| Compound | System | Functional | Remark | Thermochemical onset at 0 K [eV] |
|---|---|---|---|---|
| gas-phase DEA pathway from TiCl2(NH2) to the fragment anion NH2⁻ and its neutral counterpart TiCl2 | - | r2SCAN-D4//ωB97X-D3(BJ) | not checked against measurements | 3.39 |
| gas-phase DEA reaction SbHF2 + e⁻ → SbF2⁻ + H | - | r2SCAN-D4//ωB97X-D3(BJ) | not checked against measurements | 1.36 |
| the gas-phase dissociative electron attachment e⁻ + MoO(Me-amd) → Mo(Me-amd) + O⁻ | Me-amd: N,N'-dimethylacetamidinato | CCSD(T)//ωB97X-D3(BJ) | not checked against measurements; some of this molecule's thresholds have a large triples correction | 5.89 |
| gas-phase dissociative ionization e⁻ + AlMe2(PH3) → AlMe2⁺ + PH3 + 2 e⁻ | - | CCSD(T)//ωB97X-D3(BJ) | not checked against measurements | 6.57 |
| e + Sb(SiH3)2 → SiH3 + Sb(SiH3)+ + 2e (dissociative ionization, gas phase) | - | ωB97M-V//ωB97X-D3(BJ) | not checked against measurements | 10.58 |
| gas-phase dissociative ionization e⁻ + GeCl2(NEt2) → GeCl(NEt2)⁺ + Cl + 2 e⁻ | - | B2GP-PLYP-D3(BJ)//ωB97X-D3(BJ) | not checked against measurements | 10.15 |
| H⁺ fragment ion production via e⁻ + NH2I → NHI + H⁺ + 2e⁻ in the gas phase | - | ωB97M-V//ωB97X-D3(BJ) | not checked against measurements | 17.51 |
| dissociative electron capture by gaseous ZrCl(OH)3 to give Zr(OH)3 + Cl⁻ | - | PBE0-D3(BJ)//ωB97X-D3(BJ) | not checked against measurements | 1.57 |
| e + TiF4(C2H4) → C2H4 + TiF4+ + 2e (dissociative ionization, gas phase) | - | r2SCAN-D4//ωB97X-D3(BJ) | not checked against measurements | 14.48 |
| the gas-phase dissociative electron attachment e⁻ + CuCl(N2) → Cu(N2) + Cl⁻ | - | CCSD(T)//ωB97X-D3(BJ) | not checked against measurements; a ligand is only loosely held, with no true bond | 1.41 |
| gas-phase dissociative electron attachment e⁻ + IrMe(CO)3 → Ir(CO)3 + CH3⁻ | - | r2SCAN-D4//ωB97X-D3(BJ) | not checked against measurements | 2.69 |
| gas-phase electron–MoF5Cl collision process yielding the MoF5⁺ fragment ion, a neutral Cl atom and 2 free electrons | - | ωB97M-V//ωB97X-D3(BJ) | not checked against measurements | 12.04 |
| gas-phase dissociative attachment (e + Ir(NH2)2 → NH2 + Ir(NH2)⁻) | - | CCSD(T)//ωB97X-D3(BJ) | not checked against measurements | 2.62 |
| the gas-phase ion-pair formation e⁻ + WH2Cl2 → WH2Cl⁺ + Cl⁻ + e⁻ | - | PBE0-D3(BJ)//ωB97X-D3(BJ) | not checked against measurements | 9.35 |
| gas-phase DEA reaction IrO2I2 + e⁻ → IrO2I⁻ + I | - | r2SCAN-D4//ωB97X-D3(BJ) | not checked against measurements | -1.61 |
| gas-phase dissociative ionization e⁻ + Ta(NtBu)(OH)2 → Ta(NtBu)(OH) + OH⁺ + 2 e⁻ | - | r2SCAN-D4//ωB97X-D3(BJ) | not checked against measurements | 18.55 |
| electron-impact fragmentation of InHI2 gas into the cation InHI⁺ and the atomic anion I⁻ | - | CCSD(T)//ωB97X-D3(BJ) | not checked against measurements | 6.88 |
| the gas-phase ion-pair formation e⁻ + TaO(OH)3 → TaO(OH)2⁺ + OH⁻ + e⁻ | - | PBE0-D3(BJ)//ωB97X-D3(BJ) | not checked against measurements | 11.55 |
| gas-phase electron-impact dissociative ionization C2H5F + e⁻ → CH3⁺ + CH2F + 2e⁻ | parent molecule: fluoroethane | r2SCAN-D4//ωB97X-D3(BJ) | - | 13.73 |
| gas-phase electron–PF2Cl collision process yielding the PFCl⁺ fragment ion, a neutral F atom and 2 free electrons | - | CCSD(T)//ωB97X-D3(BJ) | not checked against measurements | 13.99 |
| Cl⁺ fragment ion production via e⁻ + BCl(OH)2 → B(OH)2 + Cl⁺ + 2e⁻ in the gas phase | - | B2GP-PLYP-D3(BJ)//ωB97X-D3(BJ) | not checked against measurements | 18.02 |
| gas-phase dissociative electron attachment e⁻ + GeMe2(OMe) → GeMe(OMe) + CH3⁻ | - | ωB97M-V//ωB97X-D3(BJ) | not checked against measurements | 1.43 |
| the gas-phase dissociative ionization e⁻ + Ru(EtCp) → Ru + EtCp⁺ + 2 e⁻ | - | r2SCAN-D4//ωB97X-D3(BJ) | not checked against measurements; an atom's spin-orbit lowering may be too small; a ground state's spin is unsure | 10.85 |
| dissociative electron capture by gaseous CF3CHFCHF2 to give CF3CHFCHF + F⁻ | parent molecule: 1,1,1,2,3,3-hexafluoropropane | r2SCAN-D4//ωB97X-D3(BJ) | not checked against measurements | 1.52 |
| gas-phase dissociative ionization e⁻ + AlMe(SMe) → AlMe⁺ + SMe + 2 e⁻ | - | ωB97M-V//ωB97X-D3(BJ) | not checked against measurements | 9.91 |
| the gas-phase ion-pair formation e⁻ + MoO2(NMe2) → MoO(NMe2)⁺ + O⁻ + e⁻ | - | r2SCAN-D4//ωB97X-D3(BJ) | not checked against measurements | 12.60 |
| I⁺ fragment ion production via e⁻ + CBrI → CBr + I⁺ + 2e⁻ in the gas phase | - | ωB97M-V//ωB97X-D3(BJ) | - | 12.24 |
| electron-impact ion-pair formation from gas-phase CF3CH=CHCF3 giving CF3CHCHCF2⁺ and F⁻ | parent molecule: (E)-1,1,1,4,4,4-hexafluoro-2-butene | B2GP-PLYP-D3(BJ)//ωB97X-D3(BJ) | not checked against measurements | 9.59 |
| gas-phase ion-pair formation e⁻ + CH2C≡CH → CH2C⁺ + CH⁻ + e⁻ | parent molecule: propargyl radical | r2SCAN-D4//ωB97X-D3(BJ) | not checked against measurements | 16.82 |
| gas-phase dissociative electron attachment e⁻ + Ru(EtCp)(dmpd) → Ru(EtCp)⁻ + dmpd | dmpd: 2,4-dimethylpentadienyl | ωB97M-V//ωB97X-D3(BJ) | not checked against measurements; a ground state's spin is unsure | 4.78 |
| the gas-phase dissociative ionization e⁻ + ZrH3Cl → ZrH3 + Cl⁺ + 2 e⁻ | - | B2GP-PLYP-D3(BJ)//ωB97X-D3(BJ) | not checked against measurements | 18.20 |
| gas-phase dissociative electron attachment e⁻ + Mo(cod)(CO)2 → Mo(CO)2⁻ + cod | cod: 1,5-cyclooctadiene | B2GP-PLYP-D3(BJ)//ωB97X-D3(BJ) | not checked against measurements | 1.95 |